Calculated properties

Compound & System & Functional & d_C-C (new bond, final state) [Å] \\
\hline
otherwise H-covered 4H-SiC(0001) with bilayer steps & reaction C2H4(g) → C2H4* (addition to dangling bonds; one C atom bonds to the bare site) at a bare C atom at a step's edge, a neighbouring C bears H, 2.62 nm² cell & r2SCAN+rVV10 & 1.60 \\